DFT results

compound	symmetry	case	method	result
FeCoB2	Amm2	+3% shear strain between [001] and [100]	GGA-PBE	mean distance to the nearest neighbour 1.959 Å; shortest distance from B to its first shell of neighbours 1.820 Å; longest distance from B to its first shell of neighbours 1.852 Å
orthorhombic ordered Mg<sub>0.75</sub>Cd<sub>0.25</sub>F<sub>2</sub>	Pmmm	with the lattice vectors of Mg<sub>3</sub>ZnF<sub>8</sub>	GGA-PBEsol	mean distance to the nearest neighbour 1.946 Å; mean distance from the Cd site to its 6 nearest neighbours 2.119 Å
rutile TaO2	P42/mnm	+1.5% shear strain between [001] and [100]	GGA-PBEsol	mean distance to the nearest neighbour 2.007 Å; shortest distance from O to its first shell of neighbours 2.007 Å; longest distance from O to its first shell of neighbours 2.071 Å
α-PbO2-type titania	-	+3% (010) biaxial strain, out-of-plane dimension fixed	GGA-PBE	mean distance to the nearest neighbour 1.906 Å; shortest distance from O to its first shell of neighbours 1.906 Å; longest distance from O to its first shell of neighbours 2.169 Å